Calculated properties

Ni6Zn8Ga (R-3), (10-11) surface, 11.1 Å film by HSE12s (remark: doubtful: it includes the strain energy of another functional's geometry) => surface energy 1.36 J/m2
RhZnSb (F-43m), (110) surface, 17.1 Å film by PET-OMat-S (machine-learned potential) => surface energy 0.81 J/m2
AuAg<sub>5</sub> (110) surface (P4/mmm, No. 123), 6.1 Å film by hybrid DFT (HSE06) (remark: doubtful: it includes the strain energy of another functional's geometry) => surface energy 0.86 J/m2
Pt<sub>5</sub>Cu (110) surface (P4/mmm, No. 123), 5.8 Å film by PET-OMat-S (machine-learned potential) => surface energy 1.88 J/m2